## As1 Po2 (P21/c)
r²SCAN+rVV10 results
bulk modulus B0: 21 GPa

## MoTc6Ni (P-6m2)
r2SCAN results
magnetic moment per atom: 0.00 Bohr magnetons per atom

## Ba1 Co1 O8 S2 (R-3)
r²SCAN+U results
density ρ: 4.14 g/cc
energy above the lowest-energy combination of other phases: 12 meV per atom

## palladium titanium oxide Pd2TiO6 (P21/m), temperature: 300
r2SCAN results
κph ∥ c (300 K, BTE, r2SCAN): 7.27 W m⁻¹ K⁻¹

## La2CuSiAs (P63/mmc), spin-orbit: if heavy
r2SCAN results
minimum eigenvalue of the electron-phonon resistivity tensor ρe-ph at room temperature: 67.50 μΩ·cm
resistivity anisotropy ρ_max/ρ_min: 9.37
phonon-limited resistivity at 77 K from the Ziman formula (r2SCAN, including any spin-orbit correction): 14.05 μΩ·cm
d ln ρe-ph/dT at room temperature (r2SCAN, SOC-corrected where applicable): 0.368 % per K
Drude relaxation time at room temperature (r2SCAN, with any spin-orbit correction): 16.1 fs
plasma energy ħω_p calculated with r2SCAN, including any SOC shift: 1.78 eV

## CaTa2O6 (calcium metatantalate) (Pmn21)
r²SCANh results
magnetic moment per atom: 0.00 Bohr magnetons per atom

## CaGa4As4 (P-3m1)
r²SCAN, at 300 K with vibrations results
vibrationally corrected r²SCAN volume at room temperature: 23.14 Å³/atom

## Co5B16 (Pmma), (001) surface, no spin
r2SCAN results
E_vac − EF: 5.36 eV

## bismuth cobalt palladium oxide Bi2CoPdO5 (P2/m)
r²SCAN+U results
bulk modulus B0: 79 GPa

## zinc tin oxide Zn4Sn3O10 (C2/m)
r2SCAN results
bulk modulus B0: 153 GPa

## B2 nickel monoaluminide (Pm-3m)
r²SCAN, quasi-harmonic to first order results
mean linear thermal expansion coefficient at room temperature from r2SCAN: 11.4 ppm/K
mean linear CTE (300–1000 K, r2SCAN): 12.4 ppm/K
average Grüneisen parameter at room temperature (r2SCAN): 1.86
αV BT (300 K, r²SCAN): 5.87 MPa/K
lab value: linear thermal expansion coefficient = 15.3 10⁻⁶/K (mean up to 1000 C)

## B1 S3 Y4 (Cmmm)
PBEsol results
E_form: -1.73 eV per atom